First-principles data

At the r2SCAN level, a 2D sheet of Ge2Sb4STe7 in Pm (1 layer thick) shows a theoretical direct band gap of 0.767 eV.
According to HSE12s, ZnGaNO in Pmc2_1 has a theoretical direct band gap of 2.922 eV.
According to HISS, the (010) surface plane of AgCdInS3 in Cm (d_slab = 8.1 Å) has a theoretical direct band gap of 2.747 eV.
According to PBEsol, the (110) surface plane of LiTlHgTe2 in C2/m (d_slab = 8.6 Å) has a theoretical direct band gap of 1.145 eV.
According to r2SCAN, Ba5SnS6 in C2/m has a theoretical direct band gap of 2.388 eV.
According to HSE12s, a 2D sheet of Hf5Se6Te4 in Cm (2-layer) has a theoretical direct band gap of 0.391 eV.
At the HSE06 level, the (001) surface plane of InGa2AlO6 in C2/c (d_slab = 5.2 Å) shows a theoretical direct band gap of 3.425 eV.
At the GW (G₀W₀@PBE) level, the (010) surface plane of Ga2PSb in Cm (d_slab = 4.1 Å) shows a theoretical direct band gap of 2.882 eV.